{"formula": "C₅H₄O₂S₃", "sg": "P2₁/c, No. 14", "xc": "r²SCAN+rVV10", "computed band gap [eV]": 1.89}
{"formula": "InZn₂CsCl₈", "sg": "R3̄, No. 148", "xc": "HSE", "computed band gap [eV]": 3.95}
{"formula": "CoCuF₆", "sg": "C2/m, No. 12", "xc": "HSE", "computed band gap [eV]": 3.38}
{"formula": "VRb₄Br₆", "sg": "R3̄c, No. 167", "xc": "r²SCAN+U+rVV10", "computed band gap [eV]": 3.22}
{"formula": "WFeCl₅", "sg": "C2/c, No. 15", "xc": "HSE", "computed band gap [eV]": 2.94}
{"formula": "Pr₃Rb₃P₄S₁₆", "sg": "P1̄, No. 2", "xc": "HSE", "remark": "4f levels left out", "computed band gap [eV]": 3.27}
{"formula": "PuInNa₂Br₈", "sg": "P2/m, No. 10", "xc": "HSE", "computed band gap [eV]": 2.91}
{"formula": "La₂SrS₂F₄", "sg": "I4/mmm, No. 139", "xc": "HSE", "computed band gap [eV]": 2.74}
{"formula": "SnScCo₂O₆", "sg": "R3, No. 146", "xc": "HSE", "computed band gap [eV]": 3.76}
{"formula": "V₂TiTe₆", "sg": "C2/m, No. 12", "xc": "HSE", "computed band gap [eV]": 0.00}
{"formula": "C16H24CoN6O12", "sg": "P-1", "xc": "HSE", "computed band gap [eV]": 3.82}
{"formula": "Ag₄GeP₁₀", "sg": "R3m, No. 160", "xc": "HSE", "computed band gap [eV]": 0.00}
{"formula": "C₂₀H₁₂Cl₂N₂Pd", "sg": "P1̄, No. 2", "xc": "HSE", "computed band gap [eV]": 2.72}
{"formula": "Pd₇Mo", "sg": "I4/mmm, No. 139", "xc": "r²SCAN", "computed band gap [eV]": 0.00}
{"formula": "AcH(CN₂)", "sg": "P2₁/m, No. 11", "xc": "r²SCAN", "computed band gap [eV]": 3.90}
{"formula": "MgKBO₃", "sg": "P2₁3, No. 198", "xc": "HSE", "computed band gap [eV]": 6.23}